First-principles data

Formula & System & Method & Remark & Result \\
\hline
gas-phase electron–GaHBr$_{2}$ collision process yielding the GaHBr⁺ fragment ion, a neutral Br atom and 2 free electrons & - & ωB97M-V//ωB97X-D3(BJ) & not checked against measurements & thermochemical threshold energy at 0 K 11.01 eV \\
low-density amorphous InGaZnO$_{4}$ (4.75 g/cm³) & O atom (bonded to 1 In and 2 Zn at 1.87 to 2.05 Å), defect-free quenched configuration #2 & r2SCAN & such values missed their lab check; a learned potential made the glass & quadrupole coupling C_Q of ¹⁷O 6.26 MHz; field-gradient asymmetry η 0.27 \\